Calculated properties

Compound, System, Theory, Remark, Si 2p CLS vs. the average BE inside defect-free Si [eV], Initial-state Si 2p CLS vs. the mean line of the defect-free Si interior [eV], Final-state contribution to the Si 2p core-level shift relative to the mean line inside defect-free Si [eV]
SiO₂ on (001) silicon (model 2), "Si atom (bonded to 2 O at 1.60 to 1.62 Å, 1 H at 1.65 Å and 1 Si at 2.26 Å; bonded to the added H; 0.5 Å into the amorphous SiO2 from the interface) at interstitial H (charge +1; 0.2 Å into the Si from the interface) in a stack", PBEsol ΔSCF on HSE06 geometries, atoms' shifts narrowly missed their lab check; one small model of the interface; includes a wider rearrangement of the stack; atoms move off their sites; the frozen core made Si's shifts 12% too large in test molecules; includes this model's interface dipole, 2.63, 1.99, 0.64